Q: What does r2SCAN+rVV10 give for triclinic C4H6CdClN3O3S (P-1, no. 2)?
A: The out-of-plane distance between a layer's outermost nuclei is 8.03 angstrom, the center-to-center distance between adjacent layers in the bulk is 5.43 angstrom and the closest atomic contact between neighboring layers is 2.27 angstrom.

Task: estimate the r2SCAN+rVV10 result for orthorhombic LuSeAt (Pmmn, no. 59).
Answer: out-of-plane distance between a layer's outermost nuclei 6.70 angstrom, center-to-center distance between adjacent layers in the bulk 9.13 angstrom and closest atomic contact between neighboring layers 4.26 angstrom

Task: estimate the r2SCAN+U+rVV10 result for NiO2 (R-3m).
Answer: out-of-plane distance between a layer's outermost nuclei 1.89 angstrom, layer strain upon isolation from the bulk -0.2 %, center-to-center distance between adjacent layers in the bulk 4.39 angstrom and closest atomic contact between neighboring layers 2.97 angstrom

Q: What does r2SCAN+rVV10 give for monoclinic V2NiSe4S2 (C2/m, no. 12)?
A: The out-of-plane distance between a layer's outermost nuclei is 3.29 angstrom, the center-to-center distance between adjacent layers in the bulk is 5.96 angstrom and the closest atomic contact between neighboring layers is 3.52 angstrom.

Task: estimate the r2SCAN+rVV10 result for rhombohedral GaPdBa2 (R3m, no. 160).
Answer: out-of-plane distance between a layer's outermost nuclei 4.08 angstrom, layer strain upon isolation from the bulk 1.4 %, center-to-center distance between adjacent layers in the bulk 8.64 angstrom and closest atomic contact between neighboring layers 5.08 angstrom

Q: What does r2SCAN+rVV10 give for Cs2Sn(NH2)6 (P-3)?
A: The out-of-plane distance between a layer's outermost nuclei is 4.41 angstrom, the layer strain upon isolation from the bulk is 0.4 %, the center-to-center distance between adjacent layers in the bulk is 5.55 angstrom and the closest atomic contact between neighboring layers is 1.98 angstrom.

Task: estimate the r2SCAN+rVV10 result for Cu2ZrBr6 (R-3).
Answer: out-of-plane distance between a layer's outermost nuclei 3.13 angstrom, layer strain upon isolation from the bulk 0.0 %, center-to-center distance between adjacent layers in the bulk 6.26 angstrom and closest atomic contact between neighboring layers 3.82 angstrom

Task: estimate the r2SCAN+rVV10 result for tetragonal RbAlN4H8 (P4/n, no. 85).
Answer: out-of-plane distance between a layer's outermost nuclei 4.22 angstrom, layer strain upon isolation from the bulk -0.5 %, center-to-center distance between adjacent layers in the bulk 5.16 angstrom and closest atomic contact between neighboring layers 2.13 angstrom

Q: What does r2SCAN+rVV10 give for GaS (P63/mmc)?
A: The out-of-plane distance between a layer's outermost nuclei is 4.58 angstrom, the layer strain upon isolation from the bulk is 0.0 %, the center-to-center distance between adjacent layers in the bulk is 7.78 angstrom and the closest atomic contact between neighboring layers is 3.81 angstrom.

Q: What does r2SCAN+rVV10 give for rhombohedral Sr2P2Se6 (R-3, no. 148)?
A: The out-of-plane distance between a layer's outermost nuclei is 3.46 angstrom, the layer strain upon isolation from the bulk is -0.4 %, the center-to-center distance between adjacent layers in the bulk is 6.68 angstrom and the closest atomic contact between neighboring layers is 3.83 angstrom.

Q: What does r2SCAN+rVV10 give for orthorhombic AuTe2Cl (Cmcm, no. 63)?
A: The out-of-plane distance between a layer's outermost nuclei is 3.62 angstrom, the center-to-center distance between adjacent layers in the bulk is 5.99 angstrom and the closest atomic contact between neighboring layers is 3.24 angstrom.

Q: What does r2SCAN+rVV10 give for Sc2S2IBr (Pmm2)?
A: The out-of-plane distance between a layer's outermost nuclei is 6.05 angstrom, the center-to-center distance between adjacent layers in the bulk is 8.45 angstrom and the closest atomic contact between neighboring layers is 4.01 angstrom.

Task: estimate the r2SCAN+rVV10 result for Ni2FeSe6 (C2/m).
Answer: out-of-plane distance between a layer's outermost nuclei 2.68 angstrom, center-to-center distance between adjacent layers in the bulk 5.13 angstrom and closest atomic contact between neighboring layers 3.26 angstrom

Task: estimate the r2SCAN+rVV10 result for rhombohedral VTeS (R-3m, no. 166).
Answer: out-of-plane distance between a layer's outermost nuclei 3.17 angstrom, center-to-center distance between adjacent layers in the bulk 6.43 angstrom and closest atomic contact between neighboring layers 3.48 angstrom

Task: estimate the r2SCAN+rVV10 result for BaSr2Ni (Cmcm).
Answer: out-of-plane distance between a layer's outermost nuclei 4.39 angstrom, center-to-center distance between adjacent layers in the bulk 7.14 angstrom and closest atomic contact between neighboring layers 4.47 angstrom

Task: estimate the r2SCAN+rVV10 result for rhombohedral ordered Zr0.75Ti0.25Se2 (R-3m, no. 166).
Answer: out-of-plane distance between a layer's outermost nuclei 3.18 angstrom, layer strain upon isolation from the bulk 0.0 %, center-to-center distance between adjacent layers in the bulk 6.33 angstrom and closest atomic contact between neighboring layers 3.81 angstrom

Task: estimate the r2SCAN+rVV10 result for GeSiS3 (P21/c).
Answer: out-of-plane distance between a layer's outermost nuclei 6.84 angstrom, center-to-center distance between adjacent layers in the bulk 6.74 angstrom and closest atomic contact between neighboring layers 3.63 angstrom

Q: What does r2SCAN+rVV10 give for monoclinic C8H7KS2 (P21/c, no. 14)?
A: The out-of-plane distance between a layer's outermost nuclei is 11.41 angstrom, the center-to-center distance between adjacent layers in the bulk is 11.12 angstrom and the closest atomic contact between neighboring layers is 2.44 angstrom.

Task: estimate the r2SCAN+rVV10 result for Sr5Ag2N (Fmmm).
Answer: out-of-plane distance between a layer's outermost nuclei 3.68 angstrom, center-to-center distance between adjacent layers in the bulk 6.78 angstrom and closest atomic contact between neighboring layers 4.11 angstrom

Q: What does r2SCAN+rVV10 give for trigonal Ni3SrBa (P3m1, no. 156)?
A: The out-of-plane distance between a layer's outermost nuclei is 4.78 angstrom, the layer strain upon isolation from the bulk is 0.3 %, the center-to-center distance between adjacent layers in the bulk is 8.90 angstrom and the closest atomic contact between neighboring layers is 4.68 angstrom.

Task: estimate the r2SCAN+rVV10 result for monoclinic potassium hydrogen carbonate (P21/c, no. 14).
Answer: out-of-plane distance between a layer's outermost nuclei 6.79 angstrom, center-to-center distance between adjacent layers in the bulk 7.22 angstrom and closest atomic contact between neighboring layers 1.55 angstrom

Task: estimate the r2SCAN+rVV10 result for triclinic VLaSe4 (P-1, no. 2).
Answer: out-of-plane distance between a layer's outermost nuclei 5.77 angstrom, center-to-center distance between adjacent layers in the bulk 7.19 angstrom and closest atomic contact between neighboring layers 3.59 angstrom

Q: What does r2SCAN+rVV10 give for trigonal Ta2CuS4 (P3m1, no. 156)?
A: The out-of-plane distance between a layer's outermost nuclei is 9.63 angstrom, the layer strain upon isolation from the bulk is 0.0 %, the center-to-center distance between adjacent layers in the bulk is 12.68 angstrom and the closest atomic contact between neighboring layers is 3.61 angstrom.

Q: What does r2SCAN+rVV10 give for trigonal manganese ditelluride (P-3m1, no. 164)?
A: The out-of-plane distance between a layer's outermost nuclei is 3.15 angstrom, the layer strain upon isolation from the bulk is -3.2 %, the center-to-center distance between adjacent layers in the bulk is 5.94 angstrom and the closest atomic contact between neighboring layers is 3.71 angstrom.